Simulation summary

According to PBEsol, randomly placed B atoms on Si sites in CoSi2 (Fm-3m) (12.1 per 100 lattice sites, or 18% of the Si sites) (remark: many defects may have changed form on relaxing) has a typical B–B NN distance of 3.08 Å, a typical shortest B–Co distance for each B atom of 2.04 Å, a typical shortest B–Si distance for each B atom of 2.21 Å, a typical Co–Co NN distance of 2.95 Å, a typical shortest Co–Si distance for each Co atom of 2.23 Å and a typical Si–Si NN distance of 2.50 Å.